Compound & System & Theory & Remark & Result \\
\hline
amorphous form of Ga2O3 & O atom (neighbours Ga at 1.87 Å (which has 5 O), Ga at 1.89 Å (5 O), Ga at 1.89 Å (4 O); 2.71 Å from the defect) at an O vacancy (charge +2; the missing O was bonded to 3 Ga; nearest metals Ga at 1.9 Å, Ga at 2.1 Å, Ga at 2.3 Å, Ga at 3.0 Å and Ga at 3.1 Å), 1 eV broadening applied, energy calibrant: measured ZnO peak & r2SCAN with a full core hole & not checked against measurements; a learned potential made the glass; includes a lasting rearrangement of the glass & O K-edge XANES peak height (absolute cross section, peak 1 of 3) 1.06 Mb; maximum cross-section σ_max of O K-edge absorption peak 2 of 3 0.92 Mb; O K-edge absorption cross section at the 3rd of 3 peaks 0.70 Mb \\
amorphous In-Ga oxide (In:Ga = 3:1) & O atom (neighbours Ga at 1.79 Å (which has 4 O), In at 2.08 Å (5 O), In at 2.12 Å (6 O)), defect-free, quenched sample 2, 1 eV broadening, energy scale calibrated to ZnO's measured peak & LAK with a full core hole on r2SCAN geometries & not checked against measurements; a learned potential made the glass & O K-edge XANES peak height (absolute cross section, peak 1 of 4) 1.08 Mb; maximum cross-section σ_max of O K-edge absorption peak 2 of 4 0.77 Mb; O K-edge absorption cross section at the 3rd of 4 peaks 0.54 Mb; absolute height of the 4th of 4 oxygen K-edge XAS peaks 0.43 Mb \\
InGaZnO4 (amorphous, quench rate = 3 K/ps) & O atom (neighbours Ga at 1.85 Å (which has 4 O), In at 2.09 Å (6 O), In at 2.20 Å (6 O)), sample 4, generated by quenching, no defect introduced, smeared by 1 eV, energy axis anchored to the peak position measured for ZnO & LAK with a full core hole on r2SCAN geometries & not checked against measurements; a learned potential made the glass & O K-edge XANES peak height (absolute cross section, peak 1 of 4) 0.99 Mb; maximum cross-section σ_max of O K-edge absorption peak 2 of 4 0.78 Mb; O K-edge absorption cross section at the 3rd of 4 peaks 0.57 Mb; absolute height of the 4th of 4 oxygen K-edge XAS peaks 0.42 Mb \\
non-crystalline In–Ga–Zn oxide with [In]:[Ga]:[Zn] = 1:3:2 & O atom (of a hydroxyl; neighbours Ga at 1.88 Å (which has 4 O), Zn at 1.97 Å (4 O), Zn at 2.39 Å (5 O); H at 0.981 Å; 0.98 Å from the defect) at interstitial H (charge +1; as a hydroxyl; nearest metals Ga at 2.3 Å, Zn at 2.4 Å, Zn at 2.7 Å, Zn at 2.7 Å and Ga at 3.2 Å), 1 eV broadening applied, energy calibrant: measured ZnO peak & r2SCAN with a full core hole & not checked against measurements; a learned potential made the glass & O K-edge XANES peak height (absolute cross section, peak 1 of 2) 1.85 Mb; maximum cross-section σ_max of O K-edge absorption peak 2 of 2 0.56 Mb \\
non-crystalline In–Ga–Zn oxide with [In]:[Ga]:[Zn] = 5:1:3 & O atom (neighbours Zn at 1.97 Å (which has 4 O), Zn at 2.03 Å (4 O), In at 2.14 Å (5 O), In at 2.19 Å (5 O)), sample 3, generated by quenching, no defect introduced, smeared by 1 eV, energy axis anchored to the peak position measured for ZnO & LAK with a full core hole on r2SCAN geometries & not checked against measurements; a learned potential made the glass & O K-edge XANES peak height (absolute cross section, peak 1 of 3) 1.05 Mb; maximum cross-section σ_max of O K-edge absorption peak 2 of 3 0.67 Mb; O K-edge absorption cross section at the 3rd of 3 peaks 0.40 Mb \\
non-crystalline In–Ga–Zn oxide with [In]:[Ga]:[Zn] = 10:1:1 & O atom (neighbours In at 2.14 Å (which has 6 O), In at 2.17 Å (6 O), In at 2.20 Å (6 O)), sample 1, generated by quenching, no defect introduced, smeared by 1 eV, energy axis anchored to the peak position measured for ZnO & r2SCAN with half a core hole & not checked against measurements; a learned potential made the glass & O K-edge XANES peak height (absolute cross section, peak 1 of 3) 1.26 Mb; maximum cross-section σ_max of O K-edge absorption peak 2 of 3 1.02 Mb; O K-edge absorption cross section at the 3rd of 3 peaks 0.41 Mb \\
non-crystalline In–Ga–Zn oxide with [In]:[Ga]:[Zn] = 2:1:1 & O atom (of a hydroxyl; neighbours Ga at 1.89 Å (which has 4 O), Zn at 2.04 Å (5 O); H at 1.005 Å; 1.0 Å from the defect) at interstitial H (charge +1; as a hydroxyl; nearest metals Zn at 2.3 Å, Ga at 2.4 Å, Zn at 2.9 Å, Zn at 3.0 Å and In at 3.0 Å), 1 eV broadening applied, energy calibrant: measured ZnO peak & r2SCAN with a full core hole & not checked against measurements; a learned potential made the glass; the structure isn't a minimum in HSE06 & O K-edge XANES peak height (absolute cross section, peak 1 of 4) 0.88 Mb; maximum cross-section σ_max of O K-edge absorption peak 2 of 4 1.10 Mb; O K-edge absorption cross section at the 3rd of 4 peaks 1.09 Mb; absolute height of the 4th of 4 oxygen K-edge XAS peaks 0.34 Mb \\
non-crystalline In–Ga–Zn oxide with [In]:[Ga]:[Zn] = 2:2:1 & O atom (neighbours Ga at 1.84 Å (which has 4 O), Ga at 1.90 Å (5 O), In at 2.34 Å (6 O)), sample 1, generated by quenching, no defect introduced, smeared by 1 eV, energy axis anchored to the peak position measured for ZnO & r2SCAN with a full core hole & not checked against measurements; a learned potential made the glass & O K-edge XANES peak height (absolute cross section, peak 1 of 2) 1.13 Mb; maximum cross-section σ_max of O K-edge absorption peak 2 of 2 1.04 Mb \\
amorphous ternary oxide containing indium and zinc in a mole ratio of 1 to 3 & O atom (neighbours Zn at 1.94 Å (which has 4 O), Zn at 2.01 Å (4 O), Zn at 2.03 Å (4 O), In at 2.06 Å (5 O)), defect-free, quenched sample 3, rearranged to a lower-energy structure, broadened by 1 eV, energy axis aligned to the experimental ZnO peak & r2SCAN with half a core hole & not checked against measurements; a learned potential made the glass & O K-edge XANES peak height (absolute cross section, peak 1 of 4) 0.80 Mb; maximum cross-section σ_max of O K-edge absorption peak 2 of 4 0.89 Mb; O K-edge absorption cross section at the 3rd of 4 peaks 1.17 Mb; absolute height of the 4th of 4 oxygen K-edge XAS peaks 0.60 Mb \\
non-crystalline In–Ga–Zn oxide with [In]:[Ga]:[Zn] = 1:3:6 & O atom (neighbours Ga at 1.87 Å (which has 4 O), Zn at 1.96 Å (4 O), In at 2.17 Å (6 O), Zn at 2.24 Å (5 O)), sample 3, generated by quenching, no defect introduced, smeared by 1 eV, energy axis anchored to the peak position measured for ZnO & r2SCAN with half a core hole & not checked against measurements; a learned potential made the glass & O K-edge XANES peak height (absolute cross section, peak 1 of 2) 1.27 Mb; maximum cross-section σ_max of O K-edge absorption peak 2 of 2 1.02 Mb \\
non-crystalline In–Ga–Zn oxide with [In]:[Ga]:[Zn] = 1:1:2 & O atom (neighbours Ga at 1.83 Å (which has 4 O), Zn at 1.87 Å (4 O), Zn at 1.93 Å (4 O)), sample 4, generated by quenching, no defect introduced, smeared by 1 eV, energy axis anchored to the peak position measured for ZnO & r2SCAN with a full core hole & not checked against measurements; a learned potential made the glass & O K-edge XANES peak height (absolute cross section, peak 1 of 2) 1.17 Mb; maximum cross-section σ_max of O K-edge absorption peak 2 of 2 0.58 Mb \\
non-crystalline In–Ga–Zn oxide with [In]:[Ga]:[Zn] = 2:1:2 & O atom (neighbours Ga at 1.93 Å (which has 5 O), Zn at 1.98 Å (5 O), Zn at 2.00 Å (4 O), In at 2.13 Å (6 O)), sample 2, generated by quenching, no defect introduced, smeared by 1 eV, energy axis anchored to the peak position measured for ZnO & LAK with a full core hole on r2SCAN geometries & not checked against measurements; a learned potential made the glass & O K-edge XANES peak height (absolute cross section, peak 1 of 3) 1.11 Mb; maximum cross-section σ_max of O K-edge absorption peak 2 of 3 0.79 Mb; O K-edge absorption cross section at the 3rd of 3 peaks 0.65 Mb \\
amorphous ternary oxide containing indium and gallium in a mole ratio of 1 to 1 & O atom (neighbours Ga at 1.88 Å (which has 4 O), Ga at 1.93 Å (5 O), Ga at 1.98 Å (5 O)), sample 2, generated by quenching, no defect introduced, smeared by 1 eV, energy axis anchored to the peak position measured for ZnO & LAK with a full core hole on r2SCAN geometries & not checked against measurements; a learned potential made the glass & O K-edge XANES peak height (absolute cross section, peak 1 of 3) 1.19 Mb; maximum cross-section σ_max of O K-edge absorption peak 2 of 3 1.00 Mb; O K-edge absorption cross section at the 3rd of 3 peaks 0.46 Mb \\
amorphous ternary oxide containing indium and zinc in a mole ratio of 1 to 1 & O atom (neighbours Zn at 1.93 Å (which has 4 O), Zn at 1.99 Å (4 O), In at 2.10 Å (6 O), In at 2.24 Å (6 O)), sample 4, generated by quenching, no defect introduced, smeared by 1 eV, energy axis anchored to the peak position measured for ZnO & r2SCAN with half a core hole & not checked against measurements; a learned potential made the glass & O K-edge XANES peak height (absolute cross section, peak 1 of 2) 1.01 Mb; maximum cross-section σ_max of O K-edge absorption peak 2 of 2 0.85 Mb \\
non-crystalline In–Ga–Zn oxide with [In]:[Ga]:[Zn] = 5:1:6 & O atom (neighbours Zn at 1.96 Å (which has 4 O), Zn at 2.06 Å (5 O), Zn at 2.10 Å (5 O), In at 2.15 Å (6 O)), sample 1, generated by quenching, no defect introduced, smeared by 1 eV, energy axis anchored to the peak position measured for ZnO & r2SCAN with a full core hole & not checked against measurements; a learned potential made the glass & O K-edge XANES peak height (absolute cross section, peak 1 of 2) 0.91 Mb; maximum cross-section σ_max of O K-edge absorption peak 2 of 2 0.87 Mb \\
amorphous In-Ga-Zn oxide (In:Ga:Zn = 3:1:1) & O atom (of a hydroxyl; neighbours Ga at 2.04 Å (which has 5 O), In at 2.28 Å (5 O), In at 2.34 Å (6 O); H at 0.979 Å; 0.98 Å from the defect) at interstitial H (charge +1; as a hydroxyl; nearest metals Ga at 2.5 Å, Zn at 2.6 Å, In at 2.7 Å, In at 2.9 Å and In at 3.1 Å), 1 eV broadening, energy scale calibrated to ZnO's measured peak & LAK with a full core hole on r2SCAN geometries & not checked against measurements; a learned potential made the glass & O K-edge XANES peak height (absolute cross section, peak 1 of 2) 1.46 Mb; maximum cross-section σ_max of O K-edge absorption peak 2 of 2 1.01 Mb \\
non-crystalline In–Ga–Zn oxide with [In]:[Ga]:[Zn] = 4:1:1 & O atom (neighbours Ga at 1.92 Å (which has 4 O), Ga at 1.96 Å (5 O), Zn at 1.99 Å (4 O), In at 2.27 Å (6 O)), sample 4, generated by quenching, no defect introduced, smeared by 1 eV, energy axis anchored to the peak position measured for ZnO & LAK with a full core hole on r2SCAN geometries & not checked against measurements; a learned potential made the glass & O K-edge XANES peak height (absolute cross section, peak 1 of 2) 1.05 Mb; maximum cross-section σ_max of O K-edge absorption peak 2 of 2 1.16 Mb \\
non-crystalline In–Ga–Zn oxide with [In]:[Ga]:[Zn] = 1:1:4 & O atom (neighbours Ga at 1.81 Å (which has 4 O), Zn at 1.94 Å (4 O), Ga at 1.98 Å (4 O); 2.94 Å from the defect) at an O vacancy (charge 0; the missing O was bonded to 1 In, 1 Ga and 2 Zn; nearest metals Ga at 1.6 Å, Zn at 1.7 Å, In at 2.4 Å, Zn at 2.6 Å and Zn at 3.3 Å), 1 eV broadening applied, energy calibrant: measured ZnO peak & r2SCAN with half a core hole & not checked against measurements; a learned potential made the glass & O K-edge XANES peak height (absolute cross section, peak 1 of 3) 0.67 Mb; maximum cross-section σ_max of O K-edge absorption peak 2 of 3 1.28 Mb; O K-edge absorption cross section at the 3rd of 3 peaks 0.45 Mb \\
non-crystalline In–Ga–Zn oxide with [In]:[Ga]:[Zn] = 1:2:1 & O atom (neighbours Ga at 1.82 Å (which has 5 O), In at 2.11 Å (6 O), In at 2.16 Å (5 O)), sample 1, generated by quenching, no defect introduced, smeared by 1 eV, energy axis anchored to the peak position measured for ZnO & r2SCAN with a full core hole & not checked against measurements; a learned potential made the glass & O K-edge XANES peak height (absolute cross section, peak 1 of 3) 0.90 Mb; maximum cross-section σ_max of O K-edge absorption peak 2 of 3 0.93 Mb; O K-edge absorption cross section at the 3rd of 3 peaks 0.51 Mb \\